DFT results

## BiSbI6 (R3), sheet, 2 layers
PBE+D3(BJ) results
cleavage energy: 0.22 J/m2

## PtRhO4 (Cmmm)
PBEsol results
lattice constant a: 6.338 Å
lattice constant b: 6.379 Å
lattice constant c: 3.128 Å

## MoW2Si6 (C222), Ta_W center, substituted fraction x = 1/8
PET-OMat-S (machine-learned potential) results
substitution energy: -0.56 eV

## Mo2Se3Te (P3m1), Bi_Mo center (next to 6 Se), substituted fraction x = 1/8
PBE+D3(BJ) results
lattice constant a: 3.446 Å
lattice constant c: 12.71 Å
mean distance from the doped site to its 6 nearest neighbours: 2.770 Å
change in volume per atom: 4.894 %

## (11-20) Zn2SSe surface (R3m), 4.0 Å slab
PBE results
surface energy: 0.25 J/m2

## (100) Al4Sr surface (I4/mmm), 8.8 Å slab
r²SCAN results
density of states within about 0.2 eV of the Fermi level: 0.383 states/eV per atom

## Ga2In3P2As3 (R3m)
PBE results
bulk modulus: 56 GPa

## SiGeN2O (Cc)
PBE+D3(BJ) results
energy of mixing from Ge2N2O and Si2N2O in the Imm2 structure: 5.868 meV/atom

## (010) Pt2GeSi surface (P21/m), 5.5 Å slab
PBEsol results
surface energy: 1.53 J/m2

## Sn2ZrTiO6 (I4mm)
PBEsol results
remark: doubtful
mean electron effective mass: 0.32 m_e

## GeSi5N8 (Pm), N_i⁰ center, calculated in a cell of 42 atoms
PBE results
largest shift of a host atom: 0.531 Å

## rhombohedral chromic bromide, sheet, 1-layer
r²SCAN results
net magnetic moment: 0.75 μB/atom

## TiNiSi2 (Pmn21), (100) surface, 9.5 Å film
PBE results
calculated band gap: 0.00 eV

## HfSiO4 (P-421m), (100) surface, 4.5 Å film
PBE results
remark: doubtful: it includes the strain energy of another functional's geometry
surface energy: 0.15 J/m2

## W7TaN8 (Pm), V_W⁰ center (site 2 of 7), vs. pure elements, 32 atoms/cell
MACE-MPA-0 (machine-learned potential) results
formation energy: -0.41 eV

## SnGeO4 (Cmmm), (010) surface, 6.6 Å film
HSE06@PBE results
electron affinity: 6.19 eV

## Sn2KCl5 (Fmmm), Li_i⁰ center, vs. pure elements, 32 atoms/cell
PBE results
formation energy: -0.76 eV

## Al2Ga2GeO8 (C2/m)
r²SCAN results
lattice constant a: 11.92 Å
lattice constant b: 2.943 Å
lattice constant c: 9.283 Å

## Sr2SbCl (P3m1), V_Sr⁰ center (6-fold site), vs. pure elements, 36 atoms/cell
WC results
formation energy: 4.31 eV

## elemental potassium (K) (Im-3m)
LDA (VWN) results
calculated band gap: 0.00 eV
experiment: band gap = 0 eV (bcc, a metal, no gap)

## HfTiB4 (P6/mmm), neutral B vacancy, 24-atom cell
r²SCAN results
mean outward shift of the defect site's first shell of neighbours: 0.036 Å
largest shift of a host atom: 0.038 Å

## zinc-blende GaAs (F-43m), (110) surface, 8.2 Å film
PBE results
mean distance to the nearest neighbour: 2.479 Å
distance between the film's outermost nuclei: 6.636 Å
shortest distance between two atoms: 2.466 Å

## Al2GaP3 (P3m1), V_Al⁰ center (site 1 of 2), calculated in a cell of 24 atoms
PBEsol results
mean outward shift of the defect site's first shell of neighbours: -0.059 Å
largest shift of a host atom: 0.137 Å

## hafnium titanate (HfTiO4) (Pc), V_Hf⁰ center, calculated in a cell of 24 atoms
HSEsol results
calculated widest gap near the Fermi level: 1.724 eV
calculated gap between filled and empty levels: 1.056 eV
net spin moment of the cell: 4 μB
largest spin moment on one atom: 0.678 μB
experiment: HfTiO4 (orthorhombic, Pbcn): optical gap = 3.42 eV (film, annealed, indirect allowed transition, XPS Hf:Ti 0.38:0.62, optical absorption)

## Sn3Ge3N8 (P-6), H_i⁰ center, calculated in a cell of 28 atoms
PBE results
net spin moment of the cell: 1 μB
largest spin moment on one atom: 0.353 μB

## fcc cobalt metal, C_Co center, substituted fraction x = 1/27
PBEsol results
density of states within about 0.4 eV of the Fermi level: 1.111 states/eV per atom
spin polarisation near the Fermi level: -55.88 %
net spin moment of the cell: 39.57 μB
largest spin moment on one atom: 1.674 μB

## (110) zinc blende tin monocarbide surface, H-capped slab of thickness 3.6 Å
LDA results
calculated band gap: 2.89 eV

## wurtzite carborundum, Sb_Si center, substituted fraction x = 1/18
PBEsol results
lattice constant a: 3.111 Å
lattice constant c: 5.076 Å
mean distance from the doped site to its 4 nearest neighbours: 2.092 Å
change in volume per atom: 2.697 %

## scandium orthoaluminate (ScAlO3) (R-3), (11-20) slab, 5.1 Å slab
PBE results
ionization energy: 6.27 eV

## (11-20) NbScC2 surface (R-3m), 9.6 Å slab
PBE results
density of states at the Fermi level: 0.220 states/eV per atom

## orthorhombic dicalcium stannide, Sr_Ca center (4-fold site), substituted fraction x = 1/16
HSE06 results
remark: doubtful: the step to a band edge, which was taken from another method's bands, may not hold here
calculated gap between filled and empty levels: 0.000 eV

## fluorite-type lutetium dihydride, C_i⁰ center, calculated in a cell of 24 atoms
WC results
density of states within about 0.4 eV of the Fermi level: 0.128 states/eV per atom